Q: What does HSE06 give for Zn2ScGa3O8 (space group R-3m)?
A: The calculated smallest direct gap is 4.482 eV.

Task: estimate the DD-r2SCANH result for trigonal Cs$_{3}$FCl$_{2}$ (space group P$\bar{3}$m1).
Answer: calculated smallest direct gap 8.421 eV

Task: estimate the PBEsol result for trigonal BaTaBiO$_{6}$ (space group P312).
Answer: calculated smallest direct gap 1.515 eV

Task: estimate the PBEsol result for KAs4O6I (space group P6/mmm).
Answer: calculated smallest direct gap 2.916 eV